Calculations on the initial uptake of tetrakis(dimethylamido)zirconium after the inhibitor bis(dimethylamino)dimethylsilane (100 Pa; a full layer wherever it stays) on bare Cu(111) versus amorphous SiO2 with 4.1 OH per nm² (precursor at 10 Pa) with transition-state theory on rev-vdW-DF2//r2SCAN+rVV10 (no better than guessing on published processes) (remark: this method missed its lab check on sticking probabilities; first steps on ideal surfaces, not a film's selectivity; one patch of a glass that a learned potential made; the slab has a lower form; this approach missed its lab check on selectivity; uptake on Cu(111) may be too high; uptake on SiO2 may be too high) yield a log10(R_Cu(111)/R_SiO2) for uptake at 150 °C of 10.6 and a log10(R_Cu(111)/R_SiO2) for uptake at 250 °C of 9.3.